DFT results

Nb(NS2)8(AsF6)7F6 [C2/m] | rev-vdW-DF2 | E_f: -1.53 eV/atom
HfMoO4 [C2/m] | r2SCAN | V/N: 11.4 Å³ per atom